1. tetragonal HgCd₄S₄Se [I4̄m2], lattice parameters set to PbCd₄S₄Se values: DFT-LDA mean nearest-neighbour (NN) spacing 2.559 Å, mean distance d_avg of the 4 nearest atoms from the Hg site 2.569 Å
2. rhombohedral bismuth sulfide [R3̄m], lattice parameters set to Bi₂Se₃ values: PBE+D3(BJ) mean nearest-neighbour (NN) spacing 2.814 Å, S-site bond distance averaged over the first neighbor shell 2.889 Å
3. cubic Ti₃AlN [Pm3̄m], lattice parameters set to Ti₃InN values: DFT (PBEsol) mean nearest-neighbour (NN) spacing 2.246 Å, mean distance d_avg of the 12 nearest atoms from the Al site 2.934 Å
4. CdZn3S3Se [R3m], +3% biaxial strain in the (0001) plane, other dimensions held: DFT (PBEsol) mean nearest-neighbour (NN) spacing 2.415 Å, shortest Cd–neighbor distance in the first coordination shell 2.557 Å, distance from Cd to its farthest first-shell neighbor 2.604 Å
5. Cs2Cu2TiSe4 [P42/mcm], -3% biaxial strain in the (001) plane, other dimensions held: DFT (PBEsol) mean nearest-neighbour (NN) spacing 2.652 Å, shortest Cs–neighbor distance in the first coordination shell 3.544 Å, distance from Cs to its farthest first-shell neighbor 4.092 Å
6. Ag3BO3 [R-3c], +1.5% biaxial strain in the (0001) plane, other dimensions held: DFT (PBE) mean nearest-neighbour (NN) spacing 1.729 Å, shortest Ag–neighbor distance in the first coordination shell 2.174 Å, distance from Ag to its farthest first-shell neighbor 2.174 Å
7. TaNbO5 [Pm], +2% uniaxial strain along [001], other dimensions held: DFT-LDA (remark: doubtful) mean nearest-neighbour (NN) spacing 1.898 Å, shortest O–neighbor distance in the first coordination shell 1.850 Å
8. NiZnTi2O6 [R3], -3% uniaxial strain along [1-100], other dimensions held: DFT (PBEsol) mean nearest-neighbour (NN) spacing 1.884 Å, shortest Zn–neighbor distance in the first coordination shell 1.981 Å, distance from Zn to its farthest first-shell neighbor 2.207 Å
9. trigonal CoAuCu₂Sn₄ [P3m1], -3% [112̄0] uniaxial strain, lateral dimensions fixed: DFT (PBE) mean nearest-neighbour (NN) spacing 2.612 Å, shortest Co–neighbor distance in the first coordination shell 2.525 Å, distance from Co to its farthest first-shell neighbor 2.706 Å
10. monoclinic Ti₂PtNiSi₄ [Pm], +1% biaxial strain parallel to (001), zero out-of-plane strain: DFT-LDA mean nearest-neighbour (NN) spacing 2.389 Å, shortest Ni–neighbor distance in the first coordination shell 2.271 Å, distance from Ni to its farthest first-shell neighbor 2.378 Å
11. monoclinic Se₂S [C2], -3% biaxial strain parallel to (001), zero out-of-plane strain: PBE+D3(BJ) mean nearest-neighbour (NN) spacing 2.276 Å, shortest Se–neighbor distance in the first coordination shell 2.276 Å, distance from Se to its farthest first-shell neighbor 2.444 Å
12. hexagonal PdFe [P6̄m2], lattice parameters set to CoFe values: DFT (PBEsol) mean nearest-neighbour (NN) spacing 2.385 Å, mean distance d_avg of the 12 nearest atoms from the Pd site 2.403 Å